Si(111), with one H on each top Si atom, then modified (H replaced by Br: 5.2 per nm²), recoil ejection of SiBr from the surface, kick along the outward normal to the group SiBr as a whole, which has 3 Si-Si bonds to the surface and whose Si lies 2.23 Å below the highest atom, 1.15 nm² cell at 0 K, one trajectory after a recoil of 16.42 eV by r2SCAN molecular dynamics → outward normal displacement Δz of SiBr at 9.63 fs 0.520 Å, outward normal displacement Δz of SiBr at 19.78 fs 1.03 Å, outward normal displacement Δz of SiBr at 30.3 fs 1.53 Å, outward normal displacement Δz of SiBr at 41.35 fs 2 Å, outward normal displacement Δz of SiBr at 54.94 fs 2.55 Å, outward normal displacement Δz of SiBr at 67.28 fs 3.02 Å